Computed values

- O–Si(IV)–O pathway for silicon migration at the interface of SiO$_{2}$ with (110)-oriented silicon (model B, around site 9, 130° and 122° Si–O–Si angles): r2SCAN (VASP, relaxed) formation energy with respect to the atom in crystalline silicon 3.89 eV, energy change ΔE of the diffusion jump -1.54 eV